Crystal; Symmetry; System; Theory; Remark; Electronic DOS in a window of about ±0.4 eV centered on the Fermi energy [states/eV per atom]
La2AgAuIn6; P4mm; 2 + 2 superlattice; r2SCAN+rVV10; doubtful: differences from other cells or methods may come from unequal k-meshes, smearings or other settings; 0.324
MgCo2In; P4/mmm; -; r²SCAN; -; 0.848
Pd2AlSn; Pmc21; 1 + 1 superlattice; r²SCAN; -; 0.257
SrAlBi2; P4/mmm; -; r²SCAN; -; 0.411